tetragonal ordered Ta0.5Nb0.5CoSi0.5Ge0.5 (space group I-4, tetragonal) by r2SCAN (remark: doubtful) => mean electron mass 0.27 electron masses